First-principles data

P42/nmc tetragonal ZrO2:(Nb,N), Nb on 6.25% of cation sites, N on 3.12% of anion sites (0 GPa, Zr30Nb2O62N2 quasirandom supercell, single configuration) was studied in r2SCAN (remark: the same calculation in r2SCAN+rVV10 missed its lab check), where its energy relative to the polar orthorhombic Pca2_1 phase equals 24.0 meV per formula unit. Within ωB97X-D3(BJ), the precursor complex in the gas-phase ligand metathesis of NbH3Cl2 with AlH3 giving NbH4Cl and AlH2Cl (multiplicity = 1) is found to have an entropy minus the summed entropies of the isolated reactants, all at 1 bar and 298 K of -150.0 J/(mol K), a d(Nb–Al) of the additional bond between the reactants of 2.79 Å, a MBO of the extra Nb–Al bond between the two reactants of 0.52, a d(H–Al) of the additional bond between the reactants of 1.71 Å, a MBO of the extra H–Al bond between the two reactants of 0.43 and a Hirshfeld charge of the first reactant fragment of 0.06 e. Within transition-state theory on HSE06//r2SCAN+rVV10 with r2SCAN+rVV10's prefactor, an adsorbed In monomer on fully F-capped Si(111) (one F per topmost Si) (remark: the same calculation in r2SCAN+rVV10 missed its lab check on barriers; the program warned about an electronic state; an idealized termination; only a scale, as the barrier is under 3 kT) is found to have a per-path rate constant for hopping in the lowest-barrier direction at 100 °C of 7.7e+10 s⁻¹, a per-path rate constant for hopping in the lowest-barrier direction at 250 °C of 1.7e+11 s⁻¹ and a per-path rate constant for hopping in the lowest-barrier direction at 400 °C of 2.6e+11 s⁻¹. A Si–C defect pair (Si_N–C_N) in β-trisilicon tetranitride (charge-state-specific ground-state geometry) was studied in DD-r2SCAN (remark: the pair may not be bound; not checked against measurements), where its lowest principal elastic dipole moment at charge -2 and EF = Ev (positive sign: defect expands the lattice) equals 5.7 eV, its elastic dipole P_mid (intermediate eigenvalue, positive for outward expansion of the crystal), charge -2, EF = VBM equals 33.3 eV and its maximum eigenvalue of the elastic dipole tensor Pij for q = -2 and EF = E_VBM (positive = expansive) equals 41.2 eV. Within harmonic transition-state theory on RPBE//rev-vdW-DF2, the bond scission of adsorbed CHCCHCHCHCC that gives CCCHCHCHCC* and H* on rhodium (100) is found to have a log₁₀ of the forward rate constant kf (s⁻¹) at 200 °C of 4.1, a log₁₀ of the forward rate constant kf (s⁻¹) at 300 °C of 5.7, a log₁₀ of the forward rate constant kf (s⁻¹) at 400 °C of 6.8 and a log10 of the backward rate constant in site⁻¹ s⁻¹ at 300 °C and unit coverages of 7.3. an Pt atom occupying an W site in amorphous Ta40W35Si25 (averaged over sites) was studied in RPBE on r2SCAN geometries (remark: not checked against measurements; a learned potential made the glass; only 2 sites gave a value), where its substitution energy relative to bulk Pt and bulk W equals -1.12 eV. gaseous MoH5 (name: molybdenum pentahydride) was studied in binary-encounter-Bethe (BEB) theory on G0W0 levels//ωB97X-D3(BJ) (remark: not checked against measurements), where its electron-impact total ionization cross section (TICS) at 10 eV equals 0.0604 Å², its electron-impact total ionization cross section (TICS) at 12 eV equals 0.408 Å², its electron-impact total ionization cross section (TICS) at 15 eV equals 1.92 Å², its electron-impact total ionization cross section (TICS) at 20 eV equals 4.16 Å², its electron-impact total ionization cross section (TICS) at 30 eV equals 6.67 Å² and its electron-impact total ionization cross section (TICS) at 50 eV equals 8.19 Å². Within PBE0-D3(BJ)/SMD//B3LYP-D4, the aqueous reaction NH2OH + SiH3(GeH3) → SiH2(GeH3)(ONH2) + H2 (undissociated molecules at 1 mol/L in pure water, no explicit solvent) (remark: checked against only a few measurements) is found to have a Gibbs free energy of reaction at 25 °C of -32.2 kJ mol⁻¹. Within r2SCAN+rVV10, one CH4 molecule in amorphous As2Se3 (at one cell's bottleneck, centred 2.2 Å from the nearest atom of the undisturbed glass, closest contact H to As 2.57 Å, at the transition state) (remark: a learned potential made the glass; one of the path's saddles is unconfirmed, so the barrier may be too low; a lower path may be missing) is found to have a highest harmonic eigenfrequency of the guest with the glass immobilised of 3150 cm⁻¹, a rigid-host harmonic frequency ω of guest mode 2 (in descending order of frequency) of 3150 cm⁻¹, a 3rd highest guest harmonic frequency in the frozen-host approximation of 3110 cm⁻¹, a 4th highest harmonic vibrational wavenumber of the guest in the rigid glass of 2990 cm⁻¹, a 5th highest harmonic vibrational wavenumber of the guest in the rigid glass of 1520 cm⁻¹ and a 6th highest harmonic vibrational wavenumber of the guest in the rigid glass of 1510 cm⁻¹. the reaction Ru(C2H5)Cp(CO)2* → Ru(C2H4)Cp(CO)2* + H* on Ru(10-15) precovered with 8.9 O per nm² (1.69 nm² cell) was studied in harmonic transition-state theory on r2SCAN+rVV10//rev-vdW-DF2 (remark: the same calculation in rev-vdW-DF2 missed its lab check on clean surfaces' barriers; the layer rearranges into a higher form than its reference, and a lower one may exist; the layer has a lower arrangement that the search missed; the search may have missed a lower arrangement of the layer; may be too fast, as any rise to the separated fragments isn't counted; further bonds break past the saddle), where its log₁₀ of the forward rate constant kf (s⁻¹) at 200 °C equals -1.1, its log₁₀ of the forward rate constant kf (s⁻¹) at 300 °C equals 1.3 and its log₁₀ of the forward rate constant kf (s⁻¹) at 400 °C equals 2.9. S bound to the Ta vacancy in hexagonal tantalum mononitride (P-6m2, hexagonal) (nearest neighbors of S: 2 N) was studied in r2SCAN, where its q_Bader(S) equals -0.16 e and its volume of the S atom's Bader basin equals 14.1 Å3. An O atom (bonded to 3 Ga at 1.86 to 1.90 Å) (the lower in coupling of 2 such) in Ga2O3 (amorphous) (sample 8, generated by quenching, no defect introduced) was studied in r2SCAN (remark: such values missed their lab check; a learned potential made the glass), where its ¹⁷O quadrupole coupling constant (C_Q) equals 5.31 MHz and its quadrupolar asymmetry equals 0.28. Within rev-vdW-DF2, the reaction SiH2Cl2* → SiH2Cl* + Cl* on Si-terminated TaSi2(10-12) precovered with 6.5 I per nm² (1.53 nm² cell) (remark: this method missed its lab check on clean surfaces' barriers; the surface itself rearranges; an adsorbed state may be short-lived; the layer rearranges into a higher form than its reference, and a lower one may exist; the search may have missed a lower arrangement of the layer) is found to have an activation energy of the reverse reaction from the separately adsorbed products of 0.70 eV. (111) cleavage through a layer of substitutional Sn on Ir sites in cubic iridium (Fm-3m, cubic) (tin sheet concentration 3.91/nm², equivalent to 1 in every 4 primitive planar cells, neutral supercell, split at an interlayer distance of 2.22 Å) was studied in r2SCAN, where its unrelaxed W_sep at large separation equals 4.349 J/m². La on Zr's site next to Sr on Hf's site in HfZrO4 (Pc) (polar orthorhombic phase, Hf and Zr in alternate (001) planes, charge 0, spin 1/2, about C1 symmetry, nucleus: La with 8 O at 2.20 to 2.91 Å, part of the defect, 4.7 Å from the atom with the most spin) was studied in DD-PBE0 on HSE06 geometries (remark: the defect's images may have set the spin's place), where its N↑ − N↓ in the atom's Voronoi cell equals 0.007 electrons. Within r2SCAN+rVV10, the band of the twist of SiH2 bonded to I and O (mixed with the rock of SiH2 bonded to I and O; one mode per cell) at the reacting site before the step O-SiH2I* + H2O → O-SiH2(OH)* + HI (earlier: SiH2I2 binds at O-H and loses I as HI) on SiO2(101) (α-cristobalite, 4.9 single silanols/nm²) (1.6 nm² surface cell) (remark: not checked against measurements) is found to have an out-of-plane IR intensity per cell of 9.2 km/mol. Within r2SCAN+rVV10, the reaction Si-C + HBr → Si-Br + H-C of one molecule with one Si-C bond in amorphous SiC:H dielectric whose H atomic fraction is 42% (represented by Si40C44H60) (at one 1.88 Å bond picked as typical, with the attacked Si bonded to 3 C and 1 Si, and the leaving C to 2 H and 2 Si at angles of 101°, 113° and 116° to the bond) (remark: not checked against measurements; the glass is a bond-switching model) is found to have a pre-reaction complex (PRC) formation energy from the free gas molecule and the empty glass host of 1.65 eV. Within ωB97M-V//ωB97X-D3(BJ), an intermediate of the gas-phase oxidative addition Cu(hfac) + SiH2Cl2 → Cu(SiH2Cl)(hfac)Cl (singlet, with both the old and the new bonds; hfac: hexafluoroacetylacetonate) (remark: not checked against measurements) is found to have a relative enthalpy at 298 K (vs. separated reactants) of -67.6 kJ mol⁻¹. Within RPBE, C diffusion along the Σ3 (110) twist grain boundary in bcc Mo (remark: the same calculation in r2SCAN missed its lab check) is found to have an energy of substitutional C relative to the lowest-energy C configuration there of 1.79 eV and a ΔE(C_i) relative to the most stable C state there of 0.00 eV. Within LAK on r2SCAN geometries, Li-substituted ZnTe (F-43m, Zn-site dopant fraction 6.25%, dopant concentration 1.1×10²¹ cm⁻³) (periodically arranged neutral impurities, cell dimensions from r2SCAN+rVV10 for the undoped crystal, no spin-orbit interaction) (remark: the same calculation in HSE06 missed its lab check) is found to have a calculated Δ(EC − EV) of the pristine host with the same density p of jellium-compensated holes of 0.005 eV, an optical bandgap increase of the undoped host with as many holes in a homogeneous neutralizing background of 0.458 eV, an optical effective mass m*_opt of the dopant-free host with as many holes and a uniform neutralizing background of 0.552 m₀ and an unscreened ħω_p (undoped host, same hole concentration in jellium) of 1.67 eV. A Zn atom (bonded to 4 O at 1.89 to 2.04 Å) in Ga-Zn-O in the amorphous phase (Ga:Zn at. ratio 1:1) (sample 4, generated by quenching, no defect introduced) was studied in HSE06 on r2SCAN geometries (remark: such values missed their lab check; a learned potential made the glass), where its electric quadrupole interaction constant C_Q(⁶⁷Zn) equals 13.9 MHz. an interstitial Ga atom in a-SiOₓ (x = 1.75) (average of the lowest-energy sites of the cells) was studied in PBEsol on r2SCAN geometries (remark: not checked against measurements; the glass is a bond-switching model; a charge between them is left out, as it didn't stay on the guest; inside a band), where its transition level ε(+3/+1) measured from the VBM equals -0.24 eV. An In atom (neighbours O at 2.09, 2.18, 2.21, 2.34 and 2.43 Å; H at 1.74 Å; nearest metal Ga at 3.11 Å; 1.74 Å from the defect) at interstitial H (charge -1; as H on metal; nearest metals In at 1.7 Å, In at 2.1 Å, In at 2.9 Å, Ga at 3.0 Å and In at 3.6 Å) in amorphous In-Ga oxide (In:Ga = 3:1) was studied in HSE06 ΔSCF on r2SCAN geometries (remark: not checked against measurements; a learned potential made the glass; usually not the lowest form at this charge; includes a lasting rearrangement of the glass; without the cell's charged background, about 0.2 eV higher per unit of positive charge), where its In 3d XPS binding energy shift vs. the mean over In atoms in the defect-free film equals -0.14 eV. A Si dangling bond (backed by three Si, a centre of the Pb family) near the interface of SiO2 layer on Si0.75Ge0.25(110) strained to match silicon in-plane (0.7 Å into the Si0.75Ge0.25 from interface 2, total charge 0, reaction: Si-H + H′2 → Si-H′ + HH′) was studied in r2SCAN+rVV10 + transition-state theory with a kT/h prefactor (remark: one path at one site in one model; the same calculation in HSE06 missed its lab check), where its log10 kf (kf in s⁻¹, ZPE-corrected) at 125 °C equals -16.7, its log10 kf (kf in s⁻¹, ZPE-corrected) at 400 °C equals -4.3, its log10 k_−1 (k_−1 in s⁻¹, reverse step, ZPE-corrected) at 125 °C equals -16.6 and its log10 k_−1 (k_−1 in s⁻¹, reverse step, ZPE-corrected) at 400 °C equals -4.3.